DFT results

Crystal  Symmetry  Functional  Result
Hf2PdZn3  P6/mmm, hexagonal  r2SCAN meta-GGA  interband imaginary permittivity ε″ at 3 eV 11; interband imaginary permittivity ε″ at 5 eV 9.6
IrSe2  Pnma  r2SCAN meta-GGA  interband imaginary permittivity ε″ at 0.5 eV 18; interband imaginary permittivity ε″ at 0.75 eV 18; interband imaginary permittivity ε″ at 1 eV 6.3; interband imaginary permittivity ε″ at 1.25 eV 10; interband imaginary permittivity ε″ at 1.5 eV 19; interband imaginary permittivity ε″ at 2 eV 14
In4PbSr3  Cmcm, orthorhombic  r2SCAN meta-GGA  interband imaginary permittivity ε″ at 3 eV 14; interband imaginary permittivity ε″ at 5 eV 3.9
AgAl4RhY2  Amm2, orthorhombic  r2SCAN meta-GGA  interband imaginary permittivity ε″ at 3 eV 12; interband imaginary permittivity ε″ at 5 eV 9.1
Ge2OSc4  I4/mmm, tetragonal  r2SCAN meta-GGA  interband imaginary permittivity ε″ at 3 eV 10; interband imaginary permittivity ε″ at 5 eV 7.4
Sc2RhB6  Pbam  r2SCAN meta-GGA  interband imaginary permittivity ε″ at 3 eV 15; interband imaginary permittivity ε″ at 5 eV 8.4
Hf5P6  C2/m, monoclinic  r2SCAN meta-GGA  interband imaginary permittivity ε″ at 3 eV 12; interband imaginary permittivity ε″ at 5 eV 10
CFe3Sc  Pm-3m, cubic  r2SCAN meta-GGA  interband imaginary permittivity ε″ at 3 eV 14; interband imaginary permittivity ε″ at 5 eV 7.8
AlCu5  Amm2, orthorhombic  r2SCAN meta-GGA  interband imaginary permittivity ε″ at 3 eV 7.6; interband imaginary permittivity ε″ at 5 eV 6.8
Ca4N8Ta3Zr  R-3m, rhombohedral  r2SCAN meta-GGA  interband imaginary permittivity ε″ at 0.5 eV 8.7; interband imaginary permittivity ε″ at 0.75 eV 2.7; interband imaginary permittivity ε″ at 1 eV 1.2; interband imaginary permittivity ε″ at 1.25 eV 0.87; interband imaginary permittivity ε″ at 1.5 eV 0.69; interband imaginary permittivity ε″ at 2 eV 2.5
AgIn3Pt2Y3  P-62m, hexagonal  r2SCAN meta-GGA  interband imaginary permittivity ε″ at 0.5 eV 17; interband imaginary permittivity ε″ at 0.75 eV 15; interband imaginary permittivity ε″ at 1 eV 23; interband imaginary permittivity ε″ at 1.25 eV 34; interband imaginary permittivity ε″ at 1.5 eV 30; interband imaginary permittivity ε″ at 2 eV 22
CaCuGa  Imm2  r2SCAN meta-GGA  interband imaginary permittivity ε″ at 0.5 eV 29; interband imaginary permittivity ε″ at 0.75 eV 23; interband imaginary permittivity ε″ at 1 eV 25; interband imaginary permittivity ε″ at 1.25 eV 42; interband imaginary permittivity ε″ at 1.5 eV 28; interband imaginary permittivity ε″ at 2 eV 17
Cu2InSr2  Immm, orthorhombic  r2SCAN meta-GGA  interband imaginary permittivity ε″ at 0.5 eV 46; interband imaginary permittivity ε″ at 0.75 eV 53; interband imaginary permittivity ε″ at 1 eV 54; interband imaginary permittivity ε″ at 1.25 eV 38; interband imaginary permittivity ε″ at 1.5 eV 17; interband imaginary permittivity ε″ at 2 eV 8.4
Ni5SiSn  P4/mmm, tetragonal  r2SCAN meta-GGA  interband imaginary permittivity ε″ at 3 eV 9.2; interband imaginary permittivity ε″ at 5 eV 6.7
AlRu2Zr  P4/mmm, tetragonal  r2SCAN meta-GGA  interband imaginary permittivity ε″ at 0.5 eV 30; interband imaginary permittivity ε″ at 0.75 eV 16; interband imaginary permittivity ε″ at 1 eV 11; interband imaginary permittivity ε″ at 1.25 eV 8.3; interband imaginary permittivity ε″ at 1.5 eV 9.6; interband imaginary permittivity ε″ at 2 eV 16
Re4Si2Y  P42/mnm, tetragonal  r2SCAN meta-GGA  interband imaginary permittivity ε″ at 3 eV 25; interband imaginary permittivity ε″ at 5 eV 10